Calculated properties

Compound  System  Method  Remark  Result
initially bare Si(100), with buckled dimers (p(2×2)), after adding 13.5 F per nm²  one impact of a neutral 25 eV H atom, incident along the normal, aimed at a point 0.1 Å from the highest Si atom, on a line that passes 1.30 Å from F 0.8 Å above the top and 1.50 Å from F 0.6 Å above the top, slab at 0 K, depths below the host's highest atom, negative above it  r2SCAN molecular dynamics  the pseudopotentials make the closest collision's repulsion too low; one trajectory, not a mean  nearest-neighbor distance d_NN of the projectile at 5.7 fs 1.22 angstrom; nearest-neighbor distance d_NN of the projectile at 6.7 fs 1.71 angstrom; nearest-neighbor distance d_NN of the projectile at 7.7 fs 2.17 angstrom; nearest-neighbor distance d_NN of the projectile at 8.6 fs 2.70 angstrom
hydroxylated monoclinic HfO2(-111) with 2.3 terminal OH and 2.3 bridging OH per nm², after 4.6 exchanges per nm² of OH for Cl  one impact of a neutral 25 eV Ar atom, incidence along the surface normal, impact parameter 0.71 Å with respect to Cl at height 1.5 Å and 0.86 Å with respect to Hf at depth 0.8 Å, surface temperature 0 K, depth counted downward from the top host atom  r2SCAN molecular dynamics  one trajectory, not a mean  nearest-neighbor distance d_NN of the projectile at 1.2 fs 3.69 angstrom; nearest-neighbor distance d_NN of the projectile at 7.1 fs 3.06 angstrom; nearest-neighbor distance d_NN of the projectile at 13 fs 2.44 angstrom; nearest-neighbor distance d_NN of the projectile at 19 fs 1.91 angstrom; nearest-neighbor distance d_NN of the projectile at 24.2 fs 1.71 angstrom; nearest-neighbor distance d_NN of the projectile at 27.2 fs 1.76 angstrom
α-quartz SiO2(0001) with 9.7 geminal silanols per nm², after adding 5.6 HF per nm²  one impact of a neutral 50 eV Ar atom, incident along the normal, aimed at a point 0.1 Å from the highest Si atom, on a line that passes 0.63 Å from O 3.1 Å above the top and 0.63 Å from H 2.6 Å above the top, slab at 0 K, depths below the host's highest atom, negative above it  r2SCAN molecular dynamics  one trajectory, not a mean  nearest-neighbor distance d_NN of the projectile at 25.7 fs 1.95 angstrom; nearest-neighbor distance d_NN of the projectile at 33.1 fs 2.00 angstrom; nearest-neighbor distance d_NN of the projectile at 48.7 fs 1.99 angstrom; nearest-neighbor distance d_NN of the projectile at 99 fs 2.89 angstrom; nearest-neighbor distance d_NN of the projectile at 202.9 fs 2.52 angstrom; nearest-neighbor distance d_NN of the projectile at 243.6 fs 3.69 angstrom
pristine (100) facet of MgO  one impact of a neutral 25 eV Ar atom, perpendicular impact aimed 0.62 Å off a top O and 1.48 Å off a top Mg, slab held at 0 K, depths counted downward from the highest host atom, negative above it  r2SCAN molecular dynamics  one trajectory, not a mean  nearest-neighbor distance d_NN of the projectile at 84.4 fs 2.16 angstrom; nearest-neighbor distance d_NN of the projectile at 122.9 fs 2.52 angstrom; nearest-neighbor distance d_NN of the projectile at 136.2 fs 2.64 angstrom; nearest-neighbor distance d_NN of the projectile at 148.5 fs 2.88 angstrom; nearest-neighbor distance d_NN of the projectile at 172.2 fs 3.75 angstrom
reconstructed bare β-Si3N4(0001)  one impact of a neutral 25 eV Ar atom, along the surface normal, aimed 0.1 Å off the outermost atom (N), line of flight 0.10 Å from N at the top and 1.47 Å from Si 0.6 Å down from the top, substrate at 0 K, depths positive below the host's highest atom, negative above  r2SCAN molecular dynamics  one trajectory, not a mean  nearest-neighbor distance d_NN of the projectile at 57.2 fs 2.22 angstrom; nearest-neighbor distance d_NN of the projectile at 97.9 fs 2.41 angstrom; nearest-neighbor distance d_NN of the projectile at 165 fs 2.91 angstrom; nearest-neighbor distance d_NN of the projectile at 215.3 fs 3.51 angstrom; nearest-neighbor distance d_NN of the projectile at 265.8 fs 3.36 angstrom; nearest-neighbor distance d_NN of the projectile at 317.6 fs 3.64 angstrom
Si0.5Ge0.5(100)-(2×1), with one Cl on each dimer atom  one impact of a neutral 25 eV Ne atom, incident along the normal, aimed at a point 0.1 Å from the highest Si atom, on a line that passes 0.64 Å from Cl 1.9 Å above the top and 0.10 Å from Si at the top, slab at 0 K, depths below the host's highest atom, negative above it  r2SCAN molecular dynamics  one trajectory, not a mean  nearest-neighbor distance d_NN of the projectile at 0.8 fs 3.19 angstrom; nearest-neighbor distance d_NN of the projectile at 5 fs 2.56 angstrom; nearest-neighbor distance d_NN of the projectile at 9.3 fs 1.94 angstrom; nearest-neighbor distance d_NN of the projectile at 14 fs 1.43 angstrom; nearest-neighbor distance d_NN of the projectile at 16.5 fs 1.37 angstrom; nearest-neighbor distance d_NN of the projectile at 22.2 fs 1.84 angstrom
bare GaN(10-10)  one impact of a neutral 15 eV Ar atom, incident along the normal, on a line that passes 1.79 Å from N at the top and 1.80 Å from Ga 0.3 Å below the top, slab at 0 K, depths below the host's highest atom, negative above it  r2SCAN molecular dynamics  one trajectory, not a mean  nearest-neighbor distance d_NN of the projectile at 1.3 fs 3.66 angstrom; nearest-neighbor distance d_NN of the projectile at 8.9 fs 3.11 angstrom; nearest-neighbor distance d_NN of the projectile at 16.5 fs 2.62 angstrom; nearest-neighbor distance d_NN of the projectile at 24.2 fs 2.26 angstrom; nearest-neighbor distance d_NN of the projectile at 34.2 fs 1.95 angstrom; nearest-neighbor distance d_NN of the projectile at 38.1 fs 1.88 angstrom